Computed values

According to GGA-PBE, C5Ta3W2 (space group I4/mmm) (-0.8% biaxial strain in the (001) plane) has an electronic density of states near the Fermi level (within about 0.2 eV) of 0.332 states/eV per atom, a total energy per atom referenced to zero strain of 3.813 meV/atom and an average of the two in-plane principal stresses (tension taken as positive) of -7.082 GPa. According to r²SCAN, TaWN2 (space group Pmm2) has a maximum distance from W to its first-shell neighbors of 2.212 Å.